- methylated a-SiO2 representing SiOCH, with surface densities of 2.8 nm⁻² for Si-CH3 and 1.4 nm⁻² for OH, reaction O-H* + Ru(EtCp)(NC4H4) → O-Ru(EtCp)* + pyrrole (Ru(EtCp)(NC4H4) = (ethylcyclopentadienyl)(pyrrolyl)ruthenium) at a full inhibitor layer of bis(dimethylamino)dimethylsilane (bound by SiMe2(NMe2)2 + H* → SiC4H12N* + C2H7N; 0.7 per nm²), in-plane cell area 1.45 nm², pressure of the gas 10 Pa: transition-state theory on r²SCAN+rVV10 (remark: not checked against measurements; from a constrained structure, not a true saddle; one patch of a glass that a learned potential made; the slab may have a lower form; the true top may be higher; with estimated vibrations) log10 of the site-normalised net rate (s⁻¹) at 150 °C, parallel reactions not considered -12.9, log10 of the site-normalised net rate (s⁻¹) at 250 °C, parallel reactions not considered -9.8, log10 of the site-normalised net rate (s⁻¹) at 350 °C, parallel reactions not considered -7.8
- amorphous Si3N4 surface with 4.3 NH2 nm⁻² and 4.3 NH nm⁻², reaction [C5H7O2]* + Ru(dmpd)2 → dmpd* + [C5H7O2]Ru(dmpd) (Ru(dmpd)2 = bis(2,4-dimethylpentadienyl)ruthenium) at a full inhibitor layer of acetylacetone (enol) (bound by Hacac + NH2* → C5H7O2* + NH3; 3.4 per nm²), less one molecule per cell,, in-plane cell area 1.16 nm², pressure of the gas 10 Pa: transition-state theory on optB88-vdW//r²SCAN+rVV10 (remark: not checked against measurements; from a constrained structure, not a true saddle; its edge-sharing tetrahedra may be unusually reactive; one patch of a glass that a learned potential made; the final products' energy is unknown; the slab has a lower form; with estimated vibrations) log10 of the site-normalised net rate (s⁻¹) at 150 °C, parallel reactions not considered -74.2, log10 of the site-normalised net rate (s⁻¹) at 250 °C, parallel reactions not considered -60.5, log10 of the site-normalised net rate (s⁻¹) at 350 °C, parallel reactions not considered -51.1
- bare Ru(0001) slab, reaction RuO4 → RuO3* + O* at a full inhibitor layer of 1,3-dimethylimidazol-2-ylidene (bound by IMe → C5H7N2* + ½ H2; 3.8 per nm²), in-plane cell area 1.57 nm², pressure of the gas 10 Pa: transition-state theory on r²SCAN+rVV10 (remark: not checked against measurements; from a constrained structure, not a true saddle; the adsorbed precursor is ionized, so this holds only at about one per cell; the inhibitors move aside, over an unknown barrier; the top may be a constrained point on the way into the layer; with estimated vibrations) log10 of the site-normalised net rate (s⁻¹) at 150 °C, parallel reactions not considered 4.3, log10 of the site-normalised net rate (s⁻¹) at 250 °C, parallel reactions not considered 4.3, log10 of the site-normalised net rate (s⁻¹) at 350 °C, parallel reactions not considered 4.2
- bare W(110) slab, reaction [C2H5O]* + HfCp2Me2 → Me* + [C2H5O]Hf(C5H5)2Me (HfCp2Me2 = bis(cyclopentadienyl)dimethylhafnium) at a full inhibitor layer of ethanol (bound by EtOH → C2H5O* + ½ H2; 6.7 per nm²), less one molecule per cell,, in-plane cell area 1.48 nm², pressure of the gas 10 Pa: transition-state theory on r²SCAN+rVV10 (remark: not checked against measurements; a higher saddle may lie on the way; an inhibitor lifts off the surface, over an unknown barrier; from a constrained structure, not a true saddle; includes a rearrangement of the surface; the reference layer relaxed to a lower form; the separated products may be too high; the top may be a constrained point on the way into the layer; with estimated vibrations) log10 of the site-normalised net rate (s⁻¹) at 150 °C, parallel reactions not considered -23.2, log10 of the site-normalised net rate (s⁻¹) at 250 °C, parallel reactions not considered -19.5, log10 of the site-normalised net rate (s⁻¹) at 350 °C, parallel reactions not considered -17.0